r2SCAN+rVV10 gives Fm-3m Pt(111) on F-43m ZnS(111)B, fit 4 (remark: this method failed a lab check: work of separation) an interface separation energy of 1.62 J m-2.
r2SCAN+rVV10 predicts that Pnnm CaCl2(010) on P6322 CaTa4O11(10-12) has an interface separation energy of 0.963 J m-2, a d$_{min}$ (film–substrate) of 2.26 angstrom and an interface dipole potential of 0.545 eV.